Computed values

Within DFT-r2SCAN, LaUO4 in I41/amd is found to have a ρ of 8.83 g/cm^3, an energy above the lowest-energy combination of other phases of 70 meV atom⁻¹ and a cohesive energy per atom of 7.14 eV per atom.